| Crystal | Symmetry | System | Method | Remark | Result |
|---|---|---|---|---|---|
| Au<sub>3</sub>GeSr<sub>2</sub> | R-3m | (0001) biaxial strain, ε = -0.75% | r2SCAN | - | relative change in the (0001) interplanar spacing 0.676 % |
| RbAuS | P-6m2 | - | HSE06 | - | computed E<sub>g</sub> 0.0 eV |
| AuCl<sub>2</sub>IKRb<sub>3</sub> | Pm | - | PBEsol | - | m<sub>e</sub>* 0.72 m_e |
| delafossite copper aluminum oxide | R-3m | (11-20) biaxial strain, ε = -3% | r2SCAN | - | energy relative to the unstrained structure 31.16 meV atom⁻¹; mean in-plane normal stress in the tension-positive convention -17.17 GPa |
| AlIn<sub>2</sub>N<sub>7</sub>Sc<sub>4</sub> | R3m | - | PET-MAD-S 1.6+D3(BJ) (machine-learned potential) | - | lowest optical phonon frequency at Γ (imaginary shown as negative) 76.44 cm⁻¹; mean phonon thermal conductivity κ<sub>ph</sub> at a temperature of 300 K 8.790 W/mK; κ<sub>lat</sub> ⊥ c at room temperature 9.667 W/mK; c-axis phonon thermal conductivity κ<sub>ph</sub> at room temperature 7.037 W/mK; average lattice thermal conductivity of the isotopically pure crystal at room temperature 8.796 W/mK |
| Ag<sub>2</sub>BeSe<sub>4</sub>Si | I-4 | - | r2SCAN+D4 | - | computed E<sub>g</sub> 1.9 eV |
| AgAlZr<sub>2</sub> | P4/mmm | - | PET-MAD-S 1.6 (machine-learned potential) | - | bulk modulus B 102 GPa |
| V | P6/mmm | - | PBEsol+SOC | - | D(E) averaged from about 0.2 eV below to about 0.2 eV above E<sub>F</sub> 1.219 states/eV per atom; Fermi velocity averaged over the Fermi surface 3.445 10⁵ m/s |
| In<sub>4</sub>O<sub>9</sub>Sr<sub>3</sub> | R32 | - | r2SCAN | - | highest Gamma-point phonon wavenumber of the calculated cell 656.3 cm⁻¹ |
| BiS<sub>2</sub>Sc<sub>3</sub>Te<sub>4</sub> | R3m | - | rVV10 | without LO-TO splitting | highest-frequency Γ mode without LO–TO splitting 258 cm⁻¹ |
| Ca<sub>3</sub>PtSr | Pm-3m | - | PET-OMAD-S (machine-learned potential) | without LO-TO splitting | highest-frequency Γ mode without LO–TO splitting 218 cm⁻¹ |
| BaBr<sub>6</sub>Cs<sub>2</sub>Mn | P-3m1 | - | PET-OMat-S (machine-learned potential) | without LO-TO splitting | highest-frequency Γ mode without LO–TO splitting 166 cm⁻¹ |
| BaLa<sub>2</sub>O<sub>5</sub>Zn | Immm | - | PBEsol | - | ΔE<sub>f</sub> -2.8 eV per atom |
| Ga3Al4Sb7 | R3m | - | HISS+SOC | - | computed E<sub>g</sub> 1.2 eV |
| Cu<sub>2</sub>GeSSe<sub>2</sub> | Cmc2<sub>1</sub> | (010) biaxial strain, ε = +2.4% | MACE-MPA-0 (machine-learned potential) | - | energy relative to the unstrained structure 7.241 meV atom⁻¹; mean in-plane normal stress in the tension-positive convention 2.239 GPa |
| MgP<sub>2</sub> | Pna2<sub>1</sub> | - | r2SCAN+D3(BJ)-ATM | - | mean clamped-ion dielectric constant 6.788; orientationally averaged refractive index in the long-wavelength limit 2.605 |